* single Pb atom on freestanding pristine monolayer 1H-NbS₂: rev-vdW-DF2 (remark: not checked against measurements) trans-sheet penetration energy barrier measured from the as-landed position 5.84 eV
* HfO2 in Pca21, Mg on Hf's site: DD-RSH-CAM r_min(Mg–O), charge state q = +2 1.94 Å, displacement of Mg from the lattice site in charge state +2 0.32 Å, r_min(Mg–O), charge state q = +1 1.96 Å, displacement of Mg from the lattice site in charge state +1 0.34 Å, r_min(Mg–O), charge state q = 0 1.96 Å, displacement of Mg from the lattice site in charge state 0 0.31 Å
* dimer-reconstructed Si(100)-(2×1) surface with each dimer atom capped by one F, etch step (*Si)2GeF2 + HF(g) → (*Si)GeF3 + *SiH (HF breaking the Ge-Si back bond; once the site has reacted with 1 F2; Ge in place of the reacting Si atom), surface area of 1.18 nm² per cell: HSE06-D3(BJ)//r2SCAN+rVV10 (remark: r2SCAN+rVV10 missed its lab check on barriers) E(TS) − E(adsorbed state) 1.91 eV, saddle-point energy relative to the separated reactants 1.65 eV, reverse activation barrier, E_a,rev 1.70 eV, overall barrier (largest rise from any state to a later one) 1.91 eV
* single Pd atom on freestanding pristine graphene: RPBE on r2SCAN+rVV10 geometries (remark: the same calculation in r2SCAN+rVV10 missed its lab check) E_bind at the most favourable binding site, free-atom reference, positive when bound 0.65 eV, energy at the top of the pass-through barrier, relative to the atom far from the sheet 9.07 eV
* aqueous half-reaction [VOF3(HF)(H2O)] + H⁺ + e⁻ ⇌ [VF4(H2O)2]: PBE0-D3(BJ)/SMD//B3LYP-D4 with no outer waters (remark: the same calculation in ωB97M-V/SMD missed its lab check; the method's mean absolute error on like measurements is 0.38 V) E° vs SHE 1.27 V
* corundum (Al₂O₃), Coᵢ, ground-state configuration in each charge state: DD-r2SCAN (remark: the supercell may bias an open shell's anisotropy; not checked against measurements) dE_f/dε_∥ ((001) biaxial strain, tension positive, charge state +1, E_F = E_VBM) -91 meV/%, strain coefficient of the formation energy for uniaxial stress along [100], tension positive, charge state q = +1, E_F = VBM -32 meV/%
* vapor-phase elimination of atomic O from LaO(OH) to give La(OH): ωB97M-V//ωB97X-D3(BJ) (remark: not checked against measurements) energy required to break the bond at T = 0 K 7.12 eV
* BH₃ adsorbed on the clean Co(0001) surface, molecularly adsorbed at 1.19 per nm²: vdW-DF2 (remark: the same calculation in r2SCAN+rVV10 missed its lab check) adsorption energy referenced to half a gas-phase B₂H₆ molecule -0.55 eV
* α-quartz SiO₂, Ptᵢ, ground-state configuration in each charge state: hybrid DFT (HSE06) (remark: the supercell may bias an open shell's anisotropy; not checked against measurements) algebraically smallest eigenvalue of P_ij, the elastic dipole tensor, in the +1 charge state with E_F at the valence-band edge (positive if the crystal expands) 1.6 eV, intermediate principal double-force moment of the defect (elastic dipole, positive = expansive), charge +1, Fermi level at the top of the valence band 3.1 eV, largest principal value of the elastic dipole tensor in charge state +1 with the Fermi level at the VBM (positive for lattice expansion) 5.7 eV
* amorphous indium zinc oxide with an atomic In:Zn ratio of 1:1, O atom (bonded to 3 In and 1 Zn; 2.63 Å from the defect) at interstitial H (charge -1; as H on metal; nearest metals In at 1.8 Å, Zn at 1.9 Å, In at 2.5 Å, In at 2.8 Å and Zn at 2.8 Å): LAK on r2SCAN geometries (remark: such values missed their lab check; a learned potential made the glass; usually not the lowest form at this charge) ¹⁷O quadrupolar coupling constant C_Q -1.84 MHz
* HfZrO4 in Pc, Cu on Hf's site, polar orthorhombic phase, Hf and Zr in alternate (001) planes, charge 0, spin 3/2, about C1 symmetry, nucleus: O with 1 Cu at 2.03 Å, 1 Hf at 2.36 Å and 1 Zr at 2.37 Å, 2.03 Å from the atom with the most spin: PBEsol on HSE06 geometries (remark: a lower, rearranged state exists) isotropic hyperfine parameter a for ¹⁷O -21.2 MHz, ¹⁷O dipolar hyperfine coupling T (A∥ = a_iso + 2T) -28.3 MHz, ¹⁷O quadrupolar coupling constant C_Q -8.42 MHz, net spin within the atom's Voronoi cell 0.789 electrons
* polar orthorhombic (Pca21) ZrO2 with Ca on 3.12% of the cation sites and compensating vacancies on 1.56% of the O sites, (111) film at 0% biaxial strain, one quasi-random Zr31CaO63 cell, lowest unconstrained path found for polarization reversal in 32 formula units: r2SCAN+rVV10 transition-state cell volume normalised by the number of cation sites 33.96 Å3, calculated band gap (at the transition state) 4.32 eV